Simulation summary

compound  system  method  remark  apparent activation barrier, referenced to the gas-phase reactant [eV]
the reaction HCOOH* → HCOO* + H* on Ir(211) precovered with 1.8 CH2CHCH2 per nm²  1.09 nm² cell  RPBE//rev-vdW-DF2  the barrier may be too low, as DFT didn't follow the whole path; any barrier to entering the layer is left out  -0.04
SiCl3OC(CH3)(CHC(CH3)(O))(a) → SiCl2OC(CH3)(CHC(CH3)(O))(a) + Cl(a) over NiSi(010) (Ni/Si-terminated, axes b < a < c)  -  r2SCAN+rVV10//rev-vdW-DF2  the same calculation in rev-vdW-DF2 missed its lab check  -2.09